Simulation summary

crystal; space group; case; theory; remark; magnetic moment [μB/atom]
Fe14CoNi; I4/mmm, #139; -; DFT-PBEsol; -; 2.22
Tl2LiMnH6; P-3m1, #164; at 6 GPa; DFT (r2SCAN); -; 0.20
La2YMn4Sn4; Immm, #71; -; hybrid DFT (HSE06); not the ground state; 1.57
Mn5B2; C2/c, #15; -; DFT (LDA); doubtful; 0.29
CoPt5; Cmmm; -; DFT-PBEsol; -; 0.55
Ba2PbMnO6; P-3m1, #164; spins up-up-down; optPBE-vdW; -; 0.10
TiNiPb; F-43m, #216; on the lattice of TiPtPb; DFT (LDA); -; 0.00
Cu2CrSiSe4; I-42m; -; MS-B86bl; -; 0.50